Calculated properties

Task: estimate the r2SCAN result for rhombohedral Ge₃MnTe₄ (R3̄m).
Answer: mass density 6.203 g/cm^3, mean nearest-neighbor separation 2.953 Å, cell parameter a 4.204 Å, lattice constant c 41.10 Å and mean distance d_avg of the 6 nearest atoms from the Mn site 2.926 Å